DFT results

H-covered GaN(000$\bar{1}$) surface, neutral Ge atom on Ga's site, three-quarters of the surface atoms H-terminated, A = 1.05 nm² per cell
functional: r2SCAN+rVV10
remark: this method missed its lab check; the polar slab has an unscreened field
segregation energy from the sixth atomic layer to the fourth atomic layer (negative if favourable): -0.02 eV

a-In-W-O (In:W = 14:1) containing an H_i defect, q = -1, hydroxyl site: O coordinated by In (2.17 Å), In (2.26 Å), next O 1.76 Å away from H
functional: DFT-r2SCAN
remark: a learned potential made the glass; this method's wavenumbers just missed their lab check
harmonic O-H stretch wavenumber: 3300 cm-1
O-H bond length: 0.987 Å
Bader charge of H: 0.61 e

gaseous Ni(allyl)(hfac)⁻, doublet, anion of: (allyl)(hexafluoroacetylacetonato)nickel
functional: ωB97M-V//ωB97X-D3(BJ)
electronic energy of the quartet relative to the doublet: 0.45 eV

clean, distorted cubic TaN(100) surface, surface Ta atom (bonded to 3 N, and to O of the adsorbate; 0.1 Å above the adsorbate-free surface's top heavy atom) beside adsorbed atomic O, adsorbate coverage of 0.65 per nm²
functional: RPBE ΔSCF on r2SCAN+rVV10 geometries
remark: its lab check passed, but had no case like this; the thin slab distorts; the surface is metastable, as it has a lower form; a lower magnetic state wasn't used; the slab is probably too thin, so it may be 0.4 eV off; its calibration, in a metal, may not carry over; a bond of the surface opens
core-level Ta 4f7/2 binding energy (from the Fermi level, calibrated to one measured line): 24.05 eV

rhenium (Re) [P6$_{3}$/mmc], free-standing (0001) slab, 2.23 nm thick,, thickness of 10 atomic planes
functional: RPBE on rescaled r2SCAN geometries
density of states at the Fermi level: 0.709 states/(eV atom)

IrCl(CO)$_{3}$(a) → Ir(CO)$_{3}$(a) + Cl(a) on the Ir(111) surface with a preadsorbed silicon density of 7.8 atoms/nm², lateral cell area: 1.03 nm²
functional: RPBE//rev-vdW-DF2
remark: a bond is so stretched that an adsorbate may be little more than its pieces; it may split as it lands; the surface itself rearranges
activation barrier from the adsorbed reactant: 0.00 eV

amorphous mixed oxide of indium, gallium and zinc in the atomic proportions 3:1:1, O atom (bonded to 2 In and 2 Ga; 4.00 Å from the defect) at an O vacancy holding one H (charge -1; as H on metal; the missing O was bonded to 2 In and 2 Zn; nearest metals Zn at 1.7 Å, Zn at 1.9 Å, In at 2.4 Å, Zn at 2.5 Å and Ga at 3.2 Å)
functional: LAK on r2SCAN geometries
remark: such values missed their lab check; a learned potential made the glass; it may ionize in a larger cell; metals trap two of the electrons, and in HSE06 such forms are almost never as stable as charge +1; includes a lasting rearrangement of the glass
quadrupole coupling C_Q of ¹⁷O: -1.90 MHz

gas-phase ligand exchange Co(tmeda)Cl2 + SiH3N(CH3)2 → Co(N(CH3)2)(tmeda)Cl + SiH3Cl, tmeda: tetramethylethylenediamine
functional: PBE0-D3(BJ)//ωB97X-D3(BJ)
remark: not checked against measurements
reaction enthalpy at 298 K: 90.6 kJ/mol

α-cristobalite SiO2(101) with 4.9 single silanols per nm², band of the O-H stretch of hydrogen-bonded OH bonded to Si (the lower in wavenumber of 2 such; one mode per cell) at the reacting site after the step Hf-O-H* + ZnEt2 → Hf-O-ZnEt* + C2H6 (earlier: HfCl4 binds at O-H and loses Cl as HCl, then H2O replaces the grafted group's Cl with OH, releasing HCl (three times)), 1.6 nm² cell
functional: rev-vdW-DF2
remark: such values missed their lab check in r2SCAN+rVV10; the product may have lower forms
harmonic wavenumber: 2890 cm-1

In-Zn-O in the amorphous phase (In:Zn at. ratio 1:5), O atom (bonded to 4 Zn; 2.98 Å from the defect) at an O vacancy holding one H (charge -1; as H on metal; the missing O was bonded to 2 In and 1 Zn; nearest metals In at 1.7 Å, Zn at 1.8 Å, In at 2.6 Å, Zn at 2.8 Å and In at 3.0 Å)
functional: LAK on r2SCAN geometries
remark: such values missed their lab check; a learned potential made the glass; it may ionize in a larger cell; metals trap two of the electrons, and in HSE06 such forms are almost never as stable as charge +1
quadrupole coupling C_Q of ¹⁷O: 2.57 MHz

a-In-W-O (In:W = 5:1) containing an H_i defect, 165-atom supercell, sample 6, E$_{F}$ at the CBM, referenced to ½H$_{2}$
functional: DFT-r2SCAN
remark: a learned potential made the glass; not checked against measurements
formation energy at the most stable site (charge +1): -1.10 eV
formation energy at the most stable site (charge -1, counting only the hydride at -1): 0.47 eV

O$_{2}$ on clean Ru(10$\bar{1}$0), coverage 1.09 per nm², reacted: split into 2 × O (on Ru), 1 O-O bond opened
functional: RPBE
remark: the same calculation in r2SCAN+rVV10 missed its lab check; other products may be lower
reactive adsorption energy from the gas (negative if exothermic): -4.87 eV